Computed values

According to r2SCAN, Zr4Sb2O13 (C2/c, no. 15) has an average volume per atom of 11.7 Å³ per atom.
At the r²SCAN+U+rVV10 level, Fe7O12H4 (Cm, no. 8) shows an average volume per atom of 10.4 Å³ per atom.
According to r2SCAN, gallium boride (Ga9B4) (C2/m, no. 12) (NM calculation) has an average volume per atom of 16.2 Å³ per atom.
At the r2SCAN level, yttrium scandium fluoride (YScF6) (P21/m, no. 11) shows an average volume per atom of 11.5 Å³ per atom.
At the r2SCAN level, zirconium titanium nitride (ZrTi2N4) (Cmcm, no. 63) shows an average volume per atom of 10.4 Å³ per atom.
At the r²SCAN+U level, copper nickel oxide (Cu3NiO6) (P21/c, no. 14) shows an average volume per atom of 9.8 Å³ per atom.
At the r2SCAN level, Sr5GeP2 (P21/c, no. 14) shows an average volume per atom of 32.2 Å³ per atom.
At the r2SCAN level, calcium magnesium iron telluride (CaMgFeTe3) (P21/m, no. 11) shows an average volume per atom of 30.8 Å³ per atom.
According to r2SCAN, Sc9C2S8 (P-1, no. 2) (NM calculation) has an average volume per atom of 17.0 Å³ per atom.
According to r2SCAN, strontium sulfide (Sr4S3) (R-3m, no. 166) has an average volume per atom of 31.6 Å³ per atom.
At the r2SCAN level, MgInZrN3 (R3m) shows an average volume per atom of 13.7 Å³ per atom.
According to r2SCAN, Ge3MoN3 (P-1, no. 2) (NM calculation) has an average volume per atom of 13.3 Å³ per atom.
At the r2SCAN level, GaFe2Y2Ge2Si (P1, no. 1) (NM calculation) shows an average volume per atom of 17.2 Å³ per atom.
At the r2SCAN level, Nb3Cr2In (P42/mmc) shows an average volume per atom of 17.4 Å³ per atom.
At the r2SCAN level, gold gallium zirconium oxide (AuGaZrO4) (P1, no. 1) shows an average volume per atom of 12.9 Å³ per atom.
According to r²SCAN+rVV10, ruthenium vanadium oxide (RuV2O7) (P21/c, no. 14) has an average volume per atom of 10.2 Å³ per atom.